Computed values

| Crystal | System | Theory | Remark | log10 of the equilibrium fractional coverage by the intact molecule at 250 °C, ignoring reactions |
|---|---|---|---|---|
| clean tungsten (110) surface | bis(ethylcyclopentadienyl)ruthenium adsorbed on a full inhibitor layer of aniline (bound by aniline → C6H6N* + ½ H2; 2.7 per nm²), surface cell area 1.48 nm², p = 10 Pa | transition-state theory on optB88-vdW//r²SCAN+rVV10 | not checked against measurements; with estimated vibrations | -3.8 |
| clean copper (111) surface | HfCl4 adsorbed on a full inhibitor layer of isopropanol (bound by iPrOH → C3H7O* + ½ H2; 3.4 per nm²), less one molecule per cell,, surface cell area 1.48 nm², p = 10 Pa | transition-state theory on rev-vdW-DF2//r²SCAN+rVV10 | not checked against measurements; with estimated vibrations | -7.2 |